DFT results

At the HSE03 level, SrCaN4 in C2 shows a K0 of 59 GPa. At the SCAN level, NbNi3 in P63/mmc, #194 shows a theoretical bandgap energy of 0.0 eV. At the TM level, HfZrAg2Cu2Al2 in P-4m2 (on the lattice of HfZrPd2Cu2Al2) shows a density of states within about 0.2 eV of the Fermi energy of 0.334 states/eV per atom. According to r2SCAN meta-GGA, Na2Bi2O2SSe in P4mm, #99 (remark: doubtful: it includes the strain energy of another functional's geometry) has a formation energy from the elements of -1.0 eV per atom.